Calculated properties

Calculations on the gas-phase protolysis Nb(CH3O)F4 + CH3OH → Nb(CH3O)2F3 + HF with transition-state theory with Eckart tunneling on r2SCAN-D4//ωB97X-D3(BJ) (remark: the same calculation in ωB97M-V missed its lab check on rates; overstated, as the saddle lies below the reactants) yield a log10 of the bimolecular rate constant in cm³/(molecule·s) at 100 °C (high-pressure limit) of -13.7, a log10 of the bimolecular rate constant in cm³/(molecule·s) at 200 °C (high-pressure limit) of -13.9, a log10 of the bimolecular rate constant in cm³/(molecule·s) at 300 °C (high-pressure limit) of -14.0 and a log10 of the bimolecular rate constant in cm³/(molecule·s) at 400 °C (high-pressure limit) of -14.0.
With r2SCAN+rVV10 on r2SCAN geometries, we obtain for an extra Mo atom in amorphous Y2O3 (charge +4, Fermi level at mid-gap, mean over cells' lowest sites) (remark: not checked against measurements; a learned potential made the glass; the glass settled further in some cells) a solution energy referenced to bulk Mo of 0.53 eV and a formation energy with μ_Mo set to the energy of an isolated Mo atom of -5.46 eV.
With r2SCAN+rVV10, we obtain for a free-standing (100) slab of antipolar orthorhombic (Pbca) ZrO<sub>2</sub> with 7 cation layers (Miller indices referred to a 10.1 × 5.3 × 5.1 Å cell, clean surface) (remark: not checked against measurements) a surface stress component parallel to the 5.08 Å lattice vector (positive = tensile) of 0.37 N/m, an in-plane surface stress normal to the 5.08 Å lattice vector (positive = tensile) of 2.89 N/m and a shear surface stress abs(f<sub>12</sub>) (axis 1 along the 5.08 Å lattice vector) of 3.61 N/m.
With PBEsol (partly with r2SCAN force constants) + T-matrix and Boltzmann transport, we obtain for the Ti<sub>i</sub> defect in zinc-blende GaAs (No. 216) (defect conc. 1E20/cm3, q = +1, 3 unpaired e⁻, excl. free-carrier scattering) (remark: the same calculation in r2SCAN missed its lab check on dopants that give free carriers; the defect's scattering is probably a little low; leaves out scattering by the defect's spin or reorientation) a phonon thermal conductivity at 300 K with mean free paths limited to 20 nm by boundary scattering of 4.61 W/m·K, a phonon thermal conductivity at 300 K with mean free paths limited to 100 nm by boundary scattering of 8.92 W/m·K and a phonon thermal conductivity at 300 K with mean free paths limited to 1000 nm by boundary scattering of 16.4 W/m·K.
Calculations on substitutional Zr on the Ti site in amorphous Ti<sub>35</sub>Al<sub>15</sub>N<sub>50</sub> (site average) with PBEsol on r2SCAN geometries (remark: not checked against measurements; a learned potential made the glass; some hops don't start from their lowest state; only 2 sites gave a value; sites were chosen for an easy hop of the host's atom) yield a dopant–vacancy pair binding energy, adjacent Ti vacancy, positive if attractive of 0.24 eV and an activation energy of the vacancy hop relative to that of Ti itself (difference in barriers minus vacancy binding) of -0.46 eV.
With PBEsol at r2SCAN's lattice, we obtain for V<sub>Zn</sub>-Al<sub>Zn</sub> in cubic ZnS (charge -1, Cs symmetry, local vibrational mode: the 2nd highest of 5 found about its light atoms) (remark: the defect has a further local mode, which wasn't calculated) an ω<sub>harm</sub> (64-site cell, 1 k-point) of 399 cm^-1.
Calculations on a Ga vacancy near the interface of SiO2 on the polar faces of Al0.25Ga0.75N (5.8 Å into the Al0.25Ga0.75N from interface 1, the metal face, (0001), of Al0.25Ga0.75N against SiO2, at a site bonded to 4 N) with DFT-r2SCAN (remark: one site in one model; a metastable level in HSE06; a broken-symmetry spin state; the same calculation in HSE06 missed its lab check) yield a Fermi level position above the Al<sub>0.25</sub>Ga<sub>0.75</sub>N VBM where the stable charge state changes between +1 and 0 of 0.14 eV.
Calculations on the bond-breaking step AlH(CH<sub>3</sub>)<sub>2</sub>* → AlH(CH<sub>3</sub>)* + CH<sub>3</sub>* on Al/Ni-terminated NiAl(110) with a pre-adsorbed iPr-dad layer of 1.2 nm⁻² (1.64 nm² cell, iPr-dad: 1,4-diisopropyl-1,4-diazabutadiene) with optB88-vdW//rev-vdW-DF2 (remark: the same calculation in rev-vdW-DF2 missed its lab check on clean surfaces' barriers) yield an activation barrier relative to the adsorbed reactant of 0.62 eV, a reverse E<sub>a</sub> relative to isolated adsorbed products of 0.13 eV and an apparent activation barrier, referenced to the gas-phase reactant of -1.26 eV.
Calculations on a-SiOₓ, x = 1.5, with a single Ag interstitial (q = +1 e, Fermi level in mid-gap, arithmetic mean over the global-minimum sites of the cells) with DFT-r2SCAN (remark: not checked against measurements; the glass is a bond-switching model) yield a solution energy referenced to bulk Ag of 2.40 eV and a formation energy with μ_Ag set to the energy of an isolated Ag atom of -0.47 eV.
With DFT-r2SCAN, we obtain for the Cd<sub>N</sub> defect in Ta<sub>4</sub>N<sub>3</sub> (No. 139) (defect rock-salt structure with ordered vacancies, lowest of the crystallographically distinct sites) a Cd Bader charge of -0.98 e, a μ(Cd) of 0 μB, a trace of the relaxation volume tensor of 18.6 Å³, a closest Cd-Ta contact of 2.49 Å and a closest Cd-N contact of 3.11 Å.
Calculations on the MoCl<sub>4</sub>* + Si* → MoCl<sub>3</sub>* + SiCl* step on Mo/Si-terminated MoSi<sub>2</sub>(110) (tetragonal phase) with r2SCAN+rVV10//rev-vdW-DF2 (remark: the same calculation in rev-vdW-DF2 missed its lab check) yield an activation energy relative to the separately adsorbed reactants of 1.27 eV.
Calculations on the aqueous conversion of [Y(C2H7O7P2)(H2O)6]²⁺ (square antiprismatic, singlet, ligand bound by 2 phosphoryl O, protonated at alcohol O and phosphoryl O ×3) to [Y(C2H7O7P2)(H2O)8]²⁺ (capped square antiprismatic, singlet, ligand bound by 1 phosphoryl O, protonated at alcohol O and phosphoryl O ×3) (balanced by liquid water; ligand, in any protonation state: 1-hydroxyethane-1,1-diphosphonate) with ωB97M-V/SMD//B3LYP-D4 with no outer waters (remark: not checked against measurements) yield a change in standard Gibbs free energy at 25 °C of 29.0 kJ mol⁻¹.
With r2SCAN+rVV10, we obtain for single-layer CuInP<sub>2</sub>Se<sub>6</sub> with the CuInP<sub>2</sub>S<sub>6</sub> structure (at -2% biaxial strain, uniform polarization reversal at fixed lattice, at the transition state) (remark: not checked against measurements) a minimum In–Se distance for 6-fold coordinated In of 2.72 Å, a longest In–Se bond length (6-fold coordinated In) of 2.81 Å, a minimum Cu–Se distance for 6-fold coordinated Cu of 2.51 Å and a longest Cu–Se bond length (6-fold coordinated Cu) of 3.03 Å.
Calculations on the V_Si–Cl complex in RhSi (No. 62) (Cl adjacent to 6 Rh and 2 Si) with DFT-r2SCAN yield a closest Cl-Rh contact of 2.42 Å, a closest Cl-Si contact of 2.87 Å and a Cl offset from the closest perfect-lattice Si position (a vacancy) of 0.15 Å.
Calculations on a surface O atom (bonded to 2 Al, and to W of the adsorbate; 0.1 Å above the adsorbate-free surface's top heavy atom) beside intact adsorbed WF6 on clean a-Al<sub>2</sub>O<sub>3</sub> slab (surface coverage 0.90 nm⁻²) with r2SCAN on r2SCAN+rVV10 geometries (remark: one small patch, and a learned potential made the glass; partly dissociated, with a bond stretched by over 18%; at best metastable, as a reacted form is lower) yield a ground-state Bader charge of O of -1.33 e and a Bader charge of O with the core hole (hole charge included) of -0.81 e.
With DFT-HSE06, we obtain for a Ga atom (bonded to 2 N at 2.18 to 2.21 Å with an angle of 94°; 2.6 Å from the defect's centre; 0.2 Å into the GaN from the interface at the Ga face (0001) of GaN) at an N vacancy with added O (charge -1; 1.4 Å into the GaN from the interface at the Ga face (0001) of GaN) in a stack of SiO2 on the polar faces of GaN (remark: one small model of the interface) a ground-state intrinsic atomic orbital (IAO) charge on the gallium atom of 0.40 e.
With HSE06 at r2SCAN's lattice, we obtain for C on O's site next to Y on Hf's site in HfZrO4 (Pc) (polar orthorhombic phase, Hf and Zr in alternate (001) planes, charge +1, at a 3-fold site of O, C1 symmetry, local vibrational mode: the only one) (remark: its lab check passed, but had no case like this) a vibrational frequency in the harmonic approximation of 978 cm^-1.
With PBEsol on r2SCAN geometries, we obtain for the Fe<sub>N</sub> defect in TaN (No. 189) (remark: not checked against measurements; may not be converged with the cell's size) an E<sub>sol</sub>(Fe) vs. bulk Fe and N<sub>2</sub> of 6.37 eV.
With rev-vdW-DF2//r2SCAN+rVV10, we obtain for GaEt3 adsorbed on bare rutile TiO2(110) (coverage 0.87 per nm², reacted: split into GaC4H10 (on O) and C2H5 (on O), 1 Ga-C bond opened) (remark: not checked against measurements; electrons probably enter the slab's conduction band, so it's sensitive to the cell and method; depends on the slab's thickness; other products may be lower) an energy of reactive adsorption from the gas phase, negative for exothermic adsorption of -1.82 eV.
Calculations on Ti on Hf's site next to interstitial H in HfO2 (Pca21) (charge +2, spin 1/2, about C1 symmetry, nucleus: O with 3 Hf at 2.06 to 2.17 Å, 2.77 Å from the atom with the most spin) with DFT-HSE06 (remark: the electron may be partly the host's own) yield a smallest-magnitude principal value of the ¹⁷O hyperfine tensor of 0.23 MHz, a ¹⁷O principal hyperfine coupling constant (middle by magnitude) of 0.41 MHz, a ¹⁷O HFC principal value A<sub>ii</sub> (greatest in magnitude) of -12.4 MHz and an A<sub>iso</sub>^core(¹⁷O) of 3.46 MHz.
With r2SCAN+rVV10, we obtain for tetragonal (P42/nmc) HfO2 with Sc on 12.5% of the cation sites and compensating vacancies on 3.12% of the O sites (clamped to the polar phase's (001) plane at 0% biaxial strain, in its own lowest orientation, one quasi-random Hf28Sc4O62 cell) (remark: the tetragonal cell is distorted, and is tetragonal only on average) a theoretical density of 9.676 g/cc and an effective polar optical phonon frequency of 250 cm^-1.
Calculations on O<sub>i</sub>-Al<sub>Y</sub> in cubic Y<sub>2</sub>O<sub>3</sub> (No. 206) (charge +1, spin 1/2, on the Y site with 6 O at a mean 2.28 Å, about C1 symmetry, nucleus: O with 1 Al at 1.94 Å and 3 Y at 2.33 to 2.51 Å, 3.04 Å from the atom with the most spin) with DFT-HSE06 (remark: this charge is never the stable one) yield an isotropic part of the ¹⁷O hyperfine tensor of -2.43 MHz, an A<sub>dip</sub>(¹⁷O) (A∥ = A<sub>iso</sub> + 2A_dip) of -3.19 MHz, a ¹⁷O C<sub>Q</sub> of -2.16 MHz, an EFG asymmetry parameter η of 0.30, a net spin within the atom's Voronoi cell of 0.016 electrons and a p-orbital spin population in the atom's PAW sphere of 0.015 electrons.
Calculations on a Si atom (in SiH3; bonded to 3 H, and to 2 Ti of the surface) of the adsorbed product of the step SiH4 → SiH3* + H* on pristine TiN (100) facet (surface coverage 0.86 nm⁻²) with RPBE ΔSCF on r2SCAN+rVV10 geometries (remark: its lab check passed, but had no case like this; the program warned about the relaxation's electronic state; the product may have lower forms) yield a Si 2p3/2 binding energy (referenced to the Fermi level, calibrated to one measured line) of 99.70 eV.
With HSE06//r2SCAN+rVV10, we obtain for the reaction H(surface) + HCl(g) → Cl(surface) + H2(g) on diamond(111), with one H on each top C atom, after replacing 18.3 H per nm² by Cl (periodic surface cell, 0.88 nm² in area) (remark: r2SCAN+rVV10 missed its lab check on metals; a rebuilt layer, which a real surface needn't reach) a cumulative average reaction energy up to this coverage, starting from zero of 2.43 eV and an average reaction energy from 13.7 per nm² to this coverage of 2.39 eV.